Calculated properties

tetragonal NiMoZr2 in P4/mmm | r²SCAN | resistivity–mean free path product along the worst axis 14.4 ×10⁻¹⁶ Ω m²
triclinic C18H14BrN3O2S in P-1 | r²SCAN+rVV10 | me* 7.00 m0
Tl3YBi2S6 in C2/m | r²SCAN+rVV10 | electron DOS mass mde 0.38 m0 | effective conduction band density of states (300 K) 6e+18 cm^-3 | energy separation to the next conduction band 0.95 eV | hole effective mass 0.88 m0 | density of states effective mass of holes 0.93 m0 | effective density of states in the valence band at 300 K 2.3e+19 cm^-3
tetragonal Pt6ZrSc in P4/mmm | r²SCAN | bulk elastic modulus 230 GPa
orthorhombic AgCa2Sr in Pnma | r²SCAN | atomic volume 36.8 Å³ per atom
cubic VNpF6 in Fm-3m | r²SCAN+U | site-projected magnetic moment of Np 2.70 μ_B | site-projected magnetic moment of V 2.19 μ_B
tetragonal ZnPmSbO in P4/nmm | r²SCAN shifted to the HSE06 gap | index of refraction at 589 nm for light polarized perpendicular to the c-axis 3.85 | RI at 589 nm (along c) 3.53
rhombohedral Fe4CuLa3Sr2O15 in R-3m | r²SCAN+U | average partial charge on strontium by Bader partitioning 1.63 e | average partial charge on lanthanum by Bader partitioning 2.19 e | average partial charge on copper by Bader partitioning 1.36 e | average partial charge on iron by Bader partitioning 1.95 e | average partial charge on oxygen by Bader partitioning -1.26 e
cubic VMgCs2F6 in Fm-3m | r²SCAN+U | atomic volume 15.2 Å³ per atom
La2YCu9 in R-3m | r²SCAN | atomic volume 16.3 Å³ per atom
monoclinic CuPS3 in C2/m | r²SCAN+rVV10 | atomic volume 18.9 Å³ per atom
NaV(SO4)2 in C2/m | r²SCAN+U | electron DOS mass mde 11 m0 | effective conduction band density of states (300 K) 9.6e+20 cm^-3 | separation between the lowest conduction band and the next one of the same spin 1.26 eV | hole effective mass 8.7 m0 | density of states effective mass of holes 10 m0 | effective density of states in the valence band at 300 K 8.5e+20 cm^-3
monoclinic NaCrO5P in C2/c | HSE | largest absolute integrated magnetization in any Cr atomic sphere 1.74 μ_B | largest absolute integrated magnetization in any O atomic sphere 0.20 μ_B
hexagonal Gd3RbF10 in P63mc | r²SCAN | occupation n_2p per F atom 5.6 | centre of gravity of the occupied F 2p states with respect to the top of the valence band -1.53 eV
monoclinic K2Co(CO3)2·4H2O in P21/c | r²SCAN+U+rVV10 | effective density of states in the valence band at 300 K 1.1e+21 cm^-3 | energy separation to the next valence band of the same spin 0.00 eV | energy offset to the valence-band maximum of the other spin channel 0.11 eV
YPuO4 in P4/mmm | r²SCAN+U | electric field gradient Vzz at Y -2.16 ×10²¹ V/m² | EFG asymmetry parameter η at the Y site 0.00 | electric field gradient Vzz at O -3.66 ×10²¹ V/m² | EFG asymmetry parameter η at the O site 0.89 | absolute value of eQV_zz/h at the oxygen nucleus 2.27 MHz | max. NQR freq. (O) 0.610 MHz